Simulation summary

At the rev-vdW-DF2 level, the band of the Hf-O stretch of OH bonded to Hf and Ta (mixed with the Ta-O stretch of OH bonded to Hf and Ta; one mode per cell) at the reacting site after the step Ta-O-H* + HfCl4 → Ta-O-HfCl3* + HCl (earlier: TaCl5 binds at O-H and loses Cl as HCl, then H2O replaces the grafted group's Cl with OH, releasing HCl (four times)) on α-cristobalite SiO2(101) with 4.9 single silanols per nm² (1.6 nm² cell) (remark: not checked against measurements; the product may have lower forms) shows an IR intensity per cell with the field normal to the surface of 2.4 km/mol.